[rev-vdW-DF2] bare MgO(100), ordered monolayer of the phosphonic acid C12H27O3P (R-PO(OH)2 → RPO3H* + H*, R = dodecyl, H* on a surface anion) (remark: not checked against measurements; a small difference, which magnifies errors): differential reaction energy per molecule from 3.25 to 3.79 molecules/nm² (negative = favorable) = -3.4 eV
[BEEF-vdW on rev-vdW-DF2 geometries] bare rutile TiO₂(110), ordered monolayer of the amine C18H39N (R-NH2 → RNH2*, R = octadecyl) (remark: not checked against measurements; sensitive to the slab's thickness; a small difference, which magnifies errors; at one density or more, not every molecule is bonded to the surface): differential reaction energy per molecule from 3.49 to 5.23 molecules/nm² (negative = favorable) = -1.7 eV
[BEEF-vdW on rev-vdW-DF2 geometries] (111) face of Ge with one Ge–H bond per top-layer atom, ordered monolayer of the alkyne C14H26 (Ge-H* + R-C≡CH → Ge-CH=CHR*, R = dodecyl) (remark: not checked against measurements; a small difference, which magnifies errors): differential reaction energy per molecule from 3.61 to 4.81 molecules/nm² (negative = favorable) = -2.5 eV
[r2SCAN+rVV10 on rev-vdW-DF2 geometries] uncovered (101̄0) surface of hexagonal wurtzite-type ZnO, ordered monolayer of the amine C8H19N (R-NH2 → RNH2*, R = octyl) (remark: not checked against measurements; a small difference, which magnifies errors): differential reaction energy per molecule from 2.98 to 3.98 molecules/nm² (negative = favorable) = -1.7 eV, differential reaction energy per molecule from 3.98 to 4.47 molecules/nm² (negative = favorable) = -1.4 eV
[r2SCAN+rVV10 on rev-vdW-DF2 geometries] ZrO₂(1̄11) (monoclinic, clean surface), ordered monolayer of C6H6O (R-OH → RO* + H*, R = phenyl, H* on a surface anion) (remark: not checked against measurements; a small difference, which magnifies errors): differential reaction energy per molecule from 2.25 to 4.51 molecules/nm² (negative = favorable) = -1.2 eV
[rev-vdW-DF2] bare (111)-oriented platinum surface, ordered monolayer of the carboxylic acid C11H5F17O2 (R-COOH → RCOO* + ½ H2, R = 1H,1H,2H,2H-perfluorodecyl) (remark: not checked against measurements; a small difference, which magnifies errors): differential reaction energy per molecule from 2.50 to 3.00 molecules/nm² (negative = favorable) = -1.2 eV, differential reaction energy per molecule from 3.00 to 3.75 molecules/nm² (negative = favorable) = -0.5 eV
[rev-vdW-DF2] bare (111)-oriented aluminum surface, ordered monolayer of the thiol C6HF5S (R-SH → RS* + ½ H2, R = pentafluorophenyl) (remark: not checked against measurements; a thicker slab binds a little more weakly; a small difference, which magnifies errors): differential reaction energy per molecule from 2.90 to 3.63 molecules/nm² (negative = favorable) = -1.1 eV, differential reaction energy per molecule from 3.63 to 4.15 molecules/nm² (negative = favorable) = -0.5 eV
[r2SCAN+rVV10 on rev-vdW-DF2 geometries] bare tetragonal W2N(001), of the β-Mo2N type, ordered monolayer of the carboxylic acid C9H18O2 (R-COOH → RCOO* + ½ H2, R = octyl) (remark: not checked against measurements; the uncoated surface has a lower, rebuilt form; a small difference, which magnifies errors): differential reaction energy per molecule from 3.64 to 5.46 molecules/nm² (negative = favorable) = -4.1 eV